r²SCAN+rVV10 gives the band of the Si-O stretch of O bonded to Hf and Si (mixed with the Hf-O stretch of O bonded to Hf and Si; one mode per cell) at the reacting site after the step O-Hf(OMe)3* + H2O → O-Hf(OH)(OMe)2* + MeOH (earlier: Hf(OMe)4 monomer binds at O-H and loses OMe as MeOH) on α-cristobalite SiO₂(101) slab bearing 4.9 single silanols (≡Si-OH) per square nanometer of surface (slab model with a cell area of 1.6 nm²) (remark: not checked against measurements; the product may have lower forms) an I_IR per cell (E ⊥ surface) of 380 km/mol.